Relaxed structures from a DFT study of randomly placed Pt atoms on Rh sites in Rh (Fm-3m); 25.0 per 100 lattice sites

They can include metastable forms, forms that only their symmetry keeps from distorting, and reference structures, such as a clean host or a free molecule. Many lattices were held, and may come from another functional. Learned potentials proposed many of the starting structures, and made any amorphous part.

A periodic cell (52 Pt and 156 Rh atoms), relaxed in PBEsol with the lattice free:
208
Lattice="3.8127 -9.5258 9.5268 3.8083 -7.6357 -11.4455 13.3328 5.718 0.0071" pbc="T T T"
Rh 17.139 -1.925 -11.427
Rh 5.693 -7.652 -9.537
Pt 7.617 -5.742 -9.529
Rh 11.423 -5.682 -9.537
Rh 9.549 -3.807 -9.528
Rh 13.338 -3.812 -9.538
Rh 17.136 -3.81 -9.525
Rh 15.248 -1.933 -9.532
Rh 9.503 -9.563 -7.65
Rh 9.527 -5.711 -7.655
Rh 11.433 -3.798 -7.651
Rh 5.709 -9.537 -7.639
Rh 7.61 -7.66 -7.646
Rh 3.799 -7.64 -7.639
Pt 11.425 -7.634 -7.648
Rh 5.682 -5.737 -7.643
Rh 13.362 -5.691 -7.637
Rh 17.142 -5.69 -7.63
Rh 7.636 -3.824 -7.643
Rh 15.241 -3.813 -7.636
Rh 13.337 -1.928 -7.62
Rh 15.245 -0.026 -7.614
Rh 5.729 -11.421 -5.75
Rh 7.603 -9.555 -5.77
Rh 5.681 -7.655 -5.772
Rh 9.516 -7.645 -5.761
Rh 3.785 -5.741 -5.77
Pt 7.629 -5.714 -5.761
Rh 13.362 -3.79 -5.765
Rh 9.52 -11.472 -5.747
Pt 11.451 -9.562 -5.735
Rh 13.373 -7.644 -5.735
Pt 17.131 -7.619 -5.729
Pt 11.424 -5.716 -5.75
Rh 15.24 -5.703 -5.747
Rh 5.696 -3.816 -5.738
Rh 9.526 -3.794 -5.742
Rh 17.142 -3.823 -5.737
Pt 7.635 -1.903 -5.713
Rh 11.43 -1.896 -5.744
Rh 15.236 -1.913 -5.734
Rh 13.329 -0.015 -5.723
Rh 15.231 1.867 -5.716
Rh 7.611 -11.46 -3.857
Rh 5.697 -9.561 -3.875
Rh 3.789 -7.632 -3.88
Pt 7.621 -7.64 -3.862
Pt 5.682 -5.714 -3.855
Rh 15.239 -3.812 -3.858
Rh 13.349 -1.894 -3.86
Rh 9.519 -13.354 -3.835
Rh 11.462 -11.469 -3.836
Rh 15.24 -11.468 -3.823
Pt 9.538 -9.553 -3.843
Rh 13.341 -9.551 -3.82
Rh 17.142 -9.577 -3.828
Rh 11.435 -7.649 -3.823
Rh 15.23 -7.643 -3.838
Pt 19.066 -7.64 -3.821
Rh 9.531 -5.724 -3.827
Pt 13.364 -5.734 -3.833
Rh 17.133 -5.713 -3.844
Pt 3.777 -3.795 -3.832
Rh 7.641 -3.784 -3.819
Pt 11.427 -3.787 -3.84
Rh 5.706 -1.875 -3.815
Rh 9.512 -1.891 -3.834
Rh 7.613 0.021 -3.814
Rh 11.44 0.003 -3.846
Rh 15.22 -0.003 -3.841
Rh 13.344 1.889 -3.801
Rh 9.51 -15.274 -1.921
Rh 7.616 -13.392 -1.917
Pt 11.455 -13.359 -1.931
Rh 15.241 -13.348 -1.915
Rh 5.711 -11.459 -1.919
Pt 9.539 -11.478 -1.924
Rh 13.34 -11.453 -1.913
Rh 17.15 -11.468 -1.919
Pt 7.594 -9.553 -1.929
Pt 15.221 -9.568 -1.921
Rh 19.074 -9.574 -1.905
Rh 11.47 -9.535 -1.918
Rh 13.342 -7.668 -1.919
Pt 5.682 -7.618 -1.912
Rh 9.548 -7.637 -1.908
Pt 17.141 -7.631 -1.915
Rh 3.791 -5.716 -1.916
Pt 7.65 -5.697 -1.899
Pt 11.411 -5.747 -1.917
Rh 15.238 -5.741 -1.927
Rh 1.88 -3.794 -1.919
Pt 5.721 -3.789 -1.907
Rh 9.495 -3.787 -1.905
Rh 13.356 -3.804 -1.929
Pt 17.149 -3.841 -1.935
Rh 3.78 -1.863 -1.911
Rh 7.63 -1.902 -1.929
Pt 11.439 -1.886 -1.92
Pt 15.231 -1.89 -1.944
Rh 5.71 0.018 -1.924
Pt 9.513 0.019 -1.916
Rh 13.332 0.022 -1.92
Pt 11.438 1.927 -1.9
Rh 13.34 3.814 -1.875
Rh 7.619 -15.274 -0.01
Rh 9.513 -13.388 -0.003
Pt 7.601 -11.475 0
Rh 11.473 -11.453 0.007
Rh 15.231 -11.472 0.005
Pt 17.153 -9.566 0.019
Rh 5.69 -9.537 0.017
Pt 9.557 -9.53 0.013
Rh 13.327 -9.547 0.004
Rh 11.431 -7.661 0.006
Rh 15.236 -7.657 0.009
Rh 19.056 -7.664 0.001
Rh 3.827 -7.61 0.031
Pt 7.617 -7.613 0.041
Pt 13.339 -5.768 -0.014
Rh 5.702 -5.705 0.04
Rh 9.52 -5.719 0.023
Rh 17.151 -5.749 0.001
Pt 3.795 -3.795 0.02
Rh 7.641 -3.804 0.039
Pt 11.414 -3.796 0.005
Pt 15.247 -3.809 -0.003
Rh 1.892 -1.881 0.009
Pt 5.71 -1.887 0.018
Rh 9.511 -1.912 0.016
Rh 13.33 -1.885 0.003
Rh 3.796 0.004 -0.006
Pt 7.61 0.025 0.007
Rh 11.44 0.017 0.01
Pt 15.236 0.016 0.005
Rh 5.724 1.914 -0.015
Rh 9.521 1.954 0.014
Rh 13.334 1.954 0.01
Rh 11.424 3.832 0.022
Rh 7.611 -13.396 1.903
Pt 5.711 -11.451 1.91
Pt 9.532 -11.457 1.916
Rh 13.354 -11.435 1.885
Rh 7.61 -9.523 1.937
Rh 11.465 -9.517 1.91
Rh 15.228 -9.543 1.918
Rh 13.338 -7.678 1.922
Rh 17.149 -7.672 1.913
Rh 5.701 -7.616 1.906
Rh 9.537 -7.635 1.938
Pt 15.244 -5.762 1.929
Rh 3.818 -5.702 1.926
Rh 7.627 -5.69 1.92
Pt 11.409 -5.75 1.941
Rh 1.895 -3.767 1.928
Rh 5.725 -3.816 1.934
Rh 9.506 -3.797 1.928
Pt 13.33 -3.805 1.943
Rh 17.151 -3.797 1.903
Rh 3.791 -1.889 1.936
Rh 7.626 -1.933 1.926
Rh 11.409 -1.902 1.919
Rh 15.257 -1.898 1.916
Rh 5.7 0.001 1.915
Pt 9.552 0.016 1.913
Pt 13.322 0.028 1.916
Rh 11.431 1.954 1.906
Rh 7.616 -11.416 3.82
Rh 5.732 -9.533 3.814
Rh 9.534 -9.519 3.833
Rh 13.351 -9.515 3.809
Rh 15.23 -7.662 3.836
Pt 3.802 -7.606 3.803
Pt 7.631 -7.616 3.815
Rh 11.432 -7.637 3.836
Rh 5.716 -5.678 3.806
Rh 9.527 -5.711 3.836
Pt 17.144 -5.739 3.835
Rh 3.811 -3.804 3.806
Rh 7.622 -3.829 3.8
Rh 15.23 -3.819 3.842
Rh 9.549 -1.933 3.821
Pt 13.331 -1.911 3.843
Rh 11.414 0.021 3.824
Rh 15.258 0.04 3.819
Rh 13.328 -5.738 3.864
Rh 11.402 -3.822 3.852
Rh 5.722 -11.428 5.733
Rh 7.634 -9.538 5.742
Pt 5.726 -7.608 5.745
Rh 9.538 -7.621 5.735
Rh 13.322 -7.602 5.703
Rh 3.813 -5.686 5.718
Rh 7.642 -5.695 5.726
Rh 11.428 -5.717 5.731
Rh 15.217 -5.719 5.728
Rh 9.54 -3.832 5.722
Rh 13.328 -3.826 5.749
Rh 11.4 -1.929 5.74
Rh 15.243 -1.918 5.745
Pt 17.134 -3.821 5.759
Rh 7.636 -7.632 7.624
Rh 11.419 -7.587 7.61
Rh 9.549 -5.715 7.609
Rh 13.327 -5.701 7.631
Rh 5.72 -9.537 7.66
Rh 3.815 -7.634 7.656
Rh 15.223 -3.815 7.654

A periodic cell (52 Pt and 156 Rh atoms), relaxed in PBEsol with the lattice free:
208
Lattice="3.8078 -7.6255 -11.4393 -11.4347 3.8071 -7.6261 7.6242 11.4349 -3.8079" pbc="T T T"
Pt -0.009 7.624 -22.841
Pt -1.941 3.813 -20.998
Rh 0.012 5.721 -20.968
Pt 0.009 3.807 -19.053
Pt -1.93 5.728 -19.054
Rh 1.898 5.724 -19.079
Rh 0.003 7.65 -19.066
Pt -5.742 -1.889 -19.044
Rh -3.824 0.026 -19.047
Pt -1.944 1.891 -19.047
Rh -3.859 3.808 -19.048
Rh -3.849 1.894 -17.153
Rh 0.018 9.53 -17.165
Rh -5.753 -3.829 -17.128
Rh -7.636 -1.896 -17.121
Pt -3.821 -1.882 -17.126
Rh -5.747 0.03 -17.139
Rh -1.91 0.008 -17.131
Rh 1.944 0.004 -17.14
Rh 0.017 1.885 -17.126
Rh 3.811 1.874 -17.147
Rh -1.923 3.814 -17.137
Pt 1.922 3.786 -17.123
Pt 5.712 3.796 -17.131
Rh -3.844 5.716 -17.143
Pt 0.003 5.743 -17.125
Pt 3.801 5.717 -17.128
Rh -1.909 7.636 -17.148
Rh 1.894 7.65 -17.13
Pt -3.83 -3.813 -15.253
Pt 0.023 -3.834 -15.255
Rh 1.944 -1.904 -15.26
Rh 0.01 0.004 -15.254
Rh 3.809 0.008 -15.253
Rh -5.751 1.892 -15.261
Pt -1.893 1.894 -15.253
Pt -3.835 3.828 -15.262
Rh -3.831 7.601 -15.25
Pt -1.918 9.522 -15.274
Rh 1.918 9.537 -15.259
Rh -5.75 -1.89 -15.229
Rh -1.915 -1.877 -15.24
Rh -7.62 -0.001 -15.236
Rh -3.836 -0.007 -15.24
Rh 1.912 1.881 -15.239
Rh 5.711 1.885 -15.226
Rh -0.009 3.811 -15.228
Rh 3.825 3.792 -15.214
Rh 7.612 3.815 -15.218
Rh -1.917 5.724 -15.24
Rh 1.906 5.737 -15.213
Rh 5.725 5.716 -15.197
Rh 0.005 7.616 -15.247
Rh 3.795 7.638 -15.215
Rh -7.603 1.894 -13.363
Rh 7.586 1.906 -13.359
Rh 5.702 3.795 -13.364
Rh -0.01 5.71 -13.359
Rh 3.809 5.729 -13.35
Rh 7.615 5.724 -13.353
Rh -5.72 7.622 -13.355
Rh -1.915 7.588 -13.365
Rh 1.927 7.611 -13.357
Rh 5.714 7.639 -13.351
Rh -3.815 9.51 -13.352
Pt 0.013 9.523 -13.364
Rh 0.007 -5.701 -13.313
Pt -1.909 -3.81 -13.307
Rh 1.925 -3.816 -13.322
Rh -3.828 -1.885 -13.327
Pt 0.004 -1.895 -13.324
Rh 3.795 -1.901 -13.331
Rh -5.733 -0.013 -13.346
Rh -1.911 -0.018 -13.329
Pt 1.926 0.01 -13.326
Rh 5.705 0.01 -13.334
Pt -3.837 1.895 -13.336
Rh 0.004 1.899 -13.334
Rh 3.835 1.901 -13.333
Rh -5.731 3.803 -13.343
Rh -1.887 3.833 -13.338
Pt 1.911 3.801 -13.339
Rh 9.512 3.828 -13.344
Rh -3.818 5.708 -13.349
Rh 3.804 9.517 -13.344
Rh -1.914 11.422 -13.349
Rh -7.599 0.002 -11.459
Pt -9.505 1.889 -11.469
Rh -7.605 3.789 -11.454
Rh 1.902 5.692 -11.451
Pt -3.804 7.594 -11.459
Pt -0.008 7.592 -11.453
Rh 3.813 7.637 -11.462
Rh -5.745 9.505 -11.453
Rh -1.919 9.529 -11.462
Rh 1.951 9.534 -11.456
Rh 1.889 -5.7 -11.42
Rh -0.001 -3.818 -11.412
Rh 3.79 -3.789 -11.426
Rh -1.921 -1.903 -11.411
Rh 1.923 -1.895 -11.416
Rh 5.708 -1.889 -11.422
Rh -3.834 -0.025 -11.436
Rh 0.016 0 -11.415
Rh 3.831 0.004 -11.418
Rh -5.723 1.895 -11.433
Pt -1.894 1.915 -11.43
Rh 1.907 1.907 -11.407
Rh 5.701 1.889 -11.434
Rh -3.818 3.826 -11.437
Rh -0.001 3.822 -11.433
Rh 3.813 3.781 -11.439
Pt 7.608 3.815 -11.435
Rh -5.703 5.692 -11.45
Rh -1.904 5.679 -11.444
Pt 5.716 5.727 -11.45
Rh 9.537 5.727 -11.423
Rh 7.626 7.639 -11.426
Rh -3.786 11.426 -11.437
Pt 0 11.44 -11.441
Rh -1.904 13.325 -11.423
Rh -5.685 -0.007 -9.56
Rh -7.61 1.895 -9.57
Rh -5.686 3.79 -9.574
Pt -7.618 5.713 -9.571
Rh -3.792 5.679 -9.552
Rh -5.74 7.619 -9.567
Rh 5.739 7.629 -9.556
Pt -3.79 9.517 -9.557
Rh 3.809 9.533 -9.575
Pt 1.901 -3.8 -9.525
Rh 0.004 -1.906 -9.527
Rh 3.818 -1.89 -9.522
Pt -1.902 -0.013 -9.519
Rh 1.909 -0.013 -9.538
Rh 5.69 -0.007 -9.545
Rh -3.811 1.91 -9.541
Rh 0.011 1.913 -9.533
Rh 3.817 1.9 -9.543
Rh -9.52 3.807 -9.548
Rh -1.898 3.815 -9.525
Rh 1.884 3.799 -9.544
Rh 5.71 3.785 -9.514
Rh -0.014 5.685 -9.519
Pt 3.806 5.68 -9.534
Rh 7.621 5.723 -9.525
Rh -1.888 7.583 -9.529
Pt 1.901 7.609 -9.534
Pt -0.01 9.531 -9.512
Rh 1.923 11.433 -9.52
Rh -1.904 11.45 -9.525
Rh -0.013 13.323 -9.506
Rh 7.62 7.594 -7.655
Pt 5.718 9.518 -7.665
Rh -1.902 -1.915 -7.622
Rh 1.908 -1.898 -7.616
Rh -3.806 -0.013 -7.621
Rh -0.001 -0.011 -7.619
Rh 3.818 -0.023 -7.639
Pt -5.688 1.898 -7.638
Rh -1.898 1.913 -7.622
Pt 1.893 1.903 -7.643
Rh 5.71 1.915 -7.642
Pt -7.632 3.778 -7.624
Rh -3.776 3.793 -7.64
Rh -0.011 3.822 -7.629
Rh 3.825 3.806 -7.628
Pt -5.702 5.707 -7.637
Rh -1.874 5.688 -7.634
Rh 1.882 5.684 -7.603
Rh 5.734 5.686 -7.627
Pt -3.778 7.61 -7.63
Rh -0.013 7.604 -7.601
Pt 3.796 7.608 -7.616
Rh -1.884 9.511 -7.601
Rh 1.895 9.521 -7.61
Rh 0.003 11.432 -7.638
Pt 3.808 11.448 -7.645
Rh 0.009 -1.916 -5.766
Rh -1.902 0.013 -5.768
Rh 1.91 -3.814 -5.748
Rh 1.907 -0.013 -5.749
Rh -3.79 1.909 -5.739
Rh -0.003 1.925 -5.735
Pt 3.822 1.899 -5.724
Rh -5.702 3.784 -5.705
Rh -1.87 3.795 -5.735
Rh 1.896 3.821 -5.728
Pt -3.781 5.712 -5.707
Rh -0.004 5.714 -5.731
Rh 3.804 5.684 -5.717
Rh 1.886 7.633 -5.708
Pt 5.708 7.596 -5.697
Rh 3.784 9.517 -5.685
Pt 7.641 9.508 -5.702
Pt 5.698 11.456 -5.69
Pt 0.009 0.029 -3.844
Rh -5.715 1.896 -3.834
Rh -1.883 1.929 -3.832
Rh 1.896 1.912 -3.84
Rh -0.026 3.804 -3.83
Rh 3.821 3.816 -3.834
Pt 1.893 5.727 -3.826
Rh 3.788 7.633 -3.809
Rh 5.688 9.531 -3.784
Rh -0.013 1.937 -1.913
Pt 1.882 3.834 -1.907
Rh 3.794 5.716 -1.911

A periodic cell (52 Pt and 156 Rh atoms), relaxed in PBEsol with the lattice free:
208
Lattice="0.0004 7.625 11.4367 -0.0004 -11.4385 7.625 15.2437 0.0006 0.0001" pbc="T T T"
Rh 7.615 -0.001 0.028
Rh 11.457 0.003 0.021
Rh 3.806 -1.917 1.883
Rh 7.623 -1.931 1.888
Pt 11.452 -1.906 1.9
Rh 15.232 -1.912 1.876
Rh 1.905 -0.001 1.877
Pt 5.709 -0.013 1.901
Rh 9.529 0.008 1.91
Rh 13.341 0.008 1.905
Rh 1.902 -5.68 3.821
Pt 5.697 -5.677 3.786
Rh 9.562 -5.689 3.816
Pt 13.333 -5.702 3.82
Rh 0.002 -3.831 3.796
Rh 3.808 -3.812 3.81
Rh 7.62 -3.793 3.803
Rh 11.44 -3.817 3.822
Pt 1.92 -1.934 3.78
Rh 5.703 -1.929 3.813
Pt 9.538 -1.915 3.82
Rh 13.328 -1.918 3.806
Rh 3.824 0 3.818
Pt 7.619 0.009 3.83
Rh 11.447 0.024 3.828
Pt 15.226 0.019 3.788
Rh 1.911 1.927 3.815
Rh 5.712 1.931 3.837
Rh 9.544 1.907 3.832
Rh 13.317 1.909 3.811
Rh 1.888 -7.63 5.73
Pt 5.684 -7.646 5.728
Rh 9.572 -7.622 5.719
Rh 13.337 -7.62 5.736
Rh 0.011 -5.708 5.745
Rh 3.78 -5.684 5.731
Pt 7.63 -5.688 5.714
Rh 11.449 -5.707 5.723
Rh 1.916 -3.837 5.732
Rh 5.687 -3.784 5.718
Rh 9.563 -3.795 5.712
Rh 13.329 -3.817 5.733
Rh 3.834 -1.936 5.708
Rh 7.616 -1.914 5.71
Rh 11.447 -1.907 5.726
Pt 15.222 -1.949 5.718
Pt 1.929 0.003 5.703
Rh 5.704 0.002 5.704
Rh 9.551 0.013 5.719
Rh 13.303 -0.005 5.706
Rh 3.839 1.941 5.691
Rh 7.62 1.936 5.715
Rh 11.422 1.895 5.697
Rh 15.23 1.937 5.704
Rh 9.5 3.803 5.703
Rh 0.012 -11.426 7.635
Rh 1.876 -9.539 7.617
Rh 5.711 -9.547 7.636
Pt 9.548 -9.538 7.64
Pt 13.347 -9.522 7.627
Rh 0.015 -7.614 7.624
Pt 3.781 -7.612 7.632
Pt 7.599 -7.633 7.646
Rh 11.47 -7.614 7.621
Rh 1.887 -5.706 7.627
Rh 5.685 -5.704 7.645
Pt 9.57 -5.709 7.632
Rh 13.346 -5.734 7.615
Rh 0.015 -3.839 7.629
Rh 3.796 -3.819 7.619
Pt 7.623 -3.787 7.629
Rh 11.445 -3.81 7.605
Rh 1.916 -1.958 7.631
Rh 5.707 -1.914 7.61
Rh 9.544 -1.898 7.608
Rh 13.321 -1.918 7.61
Pt 3.846 -0.015 7.621
Pt 7.616 -0.007 7.604
Rh 11.419 0.004 7.606
Pt 15.226 -0.015 7.632
Pt 1.915 1.94 7.612
Rh 5.704 1.928 7.593
Rh 9.534 1.901 7.603
Pt 13.335 1.907 7.62
Rh 3.819 3.838 7.59
Rh 7.622 3.805 7.579
Pt 11.427 3.799 7.614
Rh 15.236 3.831 7.602
Rh 0.01 -9.526 9.515
Pt 3.79 -9.524 9.547
Rh 1.891 -7.604 9.536
Rh 13.336 -7.613 9.53
Rh 0.019 -5.721 9.523
Rh 11.458 -5.723 9.548
Rh 1.908 -3.82 9.535
Rh 9.53 -3.831 9.545
Pt 13.358 -3.834 9.528
Rh 0.003 -1.946 9.531
Rh 3.81 -1.938 9.543
Rh 7.609 -1.909 9.525
Pt 11.44 -1.898 9.516
Rh 5.682 -0.011 9.541
Rh 9.544 0.008 9.508
Rh 13.332 0.003 9.544
Pt 7.616 1.922 9.517
Rh 11.435 1.907 9.539
Pt 1.918 3.822 9.545
Pt 5.684 3.821 9.525
Rh 9.529 3.817 9.526
Rh 3.792 5.736 9.529
Pt 7.62 5.701 9.525
Pt 11.456 5.716 9.541
Pt 15.24 5.738 9.534
Rh 7.612 -9.533 9.561
Rh 11.455 -9.541 9.56
Rh 5.714 -7.613 9.567
Pt 9.542 -7.624 9.575
Rh 3.788 -5.717 9.554
Rh 7.605 -5.718 9.575
Pt 5.692 -3.822 9.551
Pt 1.924 -0.016 9.555
Rh 3.832 1.913 9.554
Rh 15.226 1.931 9.556
Rh 13.356 3.806 9.553
Pt 0.005 -7.618 11.433
Rh 11.45 -7.645 11.444
Rh 1.919 -5.709 11.446
Rh 9.515 -5.727 11.433
Rh 13.348 -5.726 11.432
Rh 0.021 -3.819 11.448
Rh 7.592 -3.829 11.439
Rh 11.453 -3.838 11.425
Rh 1.916 -1.955 11.438
Rh 5.69 -1.926 11.45
Pt 9.52 -1.917 11.416
Rh 13.358 -1.913 11.439
Rh 3.832 -0.014 11.441
Pt 7.576 -0.01 11.433
Rh 11.475 0.025 11.427
Pt 15.23 -0.004 11.442
Pt 9.551 1.932 11.438
Rh 13.33 1.921 11.439
Rh 11.458 3.806 11.438
Rh 3.781 7.622 11.43
Rh 3.809 -7.608 11.451
Rh 7.6 -7.629 11.458
Rh 5.706 -5.731 11.458
Rh 3.792 -3.823 11.453
Rh 1.915 1.93 11.457
Rh 5.687 1.912 11.46
Rh 3.806 3.812 11.462
Rh 7.619 3.824 11.467
Rh 15.231 3.802 11.459
Rh 1.91 5.733 11.454
Rh 5.7 5.704 11.459
Rh 9.526 5.713 11.465
Rh 13.358 5.721 11.454
Rh 1.921 -7.597 13.341
Rh 5.709 -7.613 13.337
Rh 13.355 -7.619 13.325
Rh 3.806 -5.712 13.34
Rh 7.597 -5.738 13.343
Pt 11.453 -5.722 13.331
Rh 1.907 -3.819 13.336
Rh 5.701 -3.822 13.344
Pt 9.504 -3.839 13.339
Rh 13.376 -3.818 13.337
Rh 15.233 -1.95 13.345
Rh 3.81 -1.946 13.33
Rh 7.571 -1.933 13.341
Pt 11.487 -1.912 13.344
Pt 1.913 -0.01 13.329
Rh 5.685 -0.019 13.318
Rh 13.342 0.003 13.339
Rh 3.807 1.932 13.319
Rh 11.455 1.931 13.342
Rh 15.24 1.942 13.338
Rh 7.613 1.95 13.335
Rh 1.907 3.804 13.321
Rh 5.709 3.833 13.319
Rh 9.522 3.813 13.342
Rh 13.356 3.814 13.332
Rh 0.005 -5.7 13.354
Pt 9.544 0.021 13.351
Rh 1.914 -5.704 15.227
Rh 5.69 -5.719 15.207
Rh 9.505 -5.739 15.232
Rh 13.371 -5.707 15.239
Rh 0.01 -3.803 15.234
Rh 3.784 -3.813 15.229
Rh 7.584 -3.82 15.221
Rh 5.701 -1.938 15.22
Pt 3.787 -0.012 15.245
Pt 7.608 0.002 15.24
Rh 11.48 -3.817 15.256
Rh 1.895 -1.946 15.254
Pt 9.537 -1.906 15.268
Rh 13.353 -1.918 15.27
Pt 0.004 -0.008 15.265
Rh 11.461 0.018 15.277
Rh 13.349 -3.803 17.15
Rh 11.471 -1.909 17.15
Rh 1.918 -3.806 17.155
Pt 5.691 -3.815 17.153
Pt 9.528 -3.822 17.159
Rh 0.013 -1.927 17.157
Rh 3.771 -1.94 17.155
Rh 7.603 -1.928 17.159
